Computed values

Compound & Case & Functional & Remark & Result \\
\hline
α-cristobalite SiO2(101) with 4.9 single silanols per nm² & band of the O-H stretch of hydrogen-bonded OH bonded to Si (the lower in wavenumber of 2 such; one mode per cell) at the reacting site after the step O-H* + SiMe2(NMe2)2 → O-SiMe2(NMe2)* + HNMe2, 1.6 nm² cell & rev-vdW-DF2 & not checked against measurements; the product may have lower forms & IIR per cell (E ⊥ surface) 1300 km/mol \\
H-passivated Si(111) surface with one H bonded to each top-layer Si & band of the bend of SiH bonded to three Si (10 modes per cell) at the reacting site before the step Si-H* + SiMe3(NMe2) → Si-SiMe3* + HNMe2, lateral cell size 1.2 nm² & r2SCAN+rVV10 & not checked against measurements; this method's intensities are noisy on Si and Ge, and weak ones by twofold or more & IIR per cell (E ⊥ surface) 0.0 km/mol \\
amorphous Si3N4 with 4.3 NH2 and 4.3 NH per nm² & band of the bend of NH bonded to two Si (the highest in wavenumber of 3 such; one mode per cell), 1.2 nm² cell & PBEsol & not checked against measurements; one small patch, and a learned potential made the glass; rough, from few k-points & in-plane IR intensity per cell (x + y) 340 km/mol \\
hydroxylated α-Al2O3(0001), with 15.3 bridging OH per nm² & band of the O-H stretch of hydrogen-bonded OH bonded to two Al (one mode per cell) at the reacting site after the step O-MoF5* + H2O → O-MoF4(OH)* + HF (earlier: MoF6 binds at O-H and loses F as HF), 1.4 nm² cell & rev-vdW-DF2 & not checked against measurements; the product may have lower forms & IIR per cell (E ⊥ surface) 94 km/mol \\
OH-covered monoclinic HfO2(-111) (2.3 terminal OH nm⁻², 2.3 bridging OH nm⁻²) & band of the bend of OH bonded to two Hf (the 3rd highest in wavenumber of 4 such; one mode per cell) at the reacting site after the step O-H* + Hf(OMe)4 → O-Hf(OMe)3* + MeOH, lateral cell size 1.3 nm² & PBEsol & not checked against measurements; the product may have lower forms & IIR per cell (E ⊥ surface) 12 km/mol \\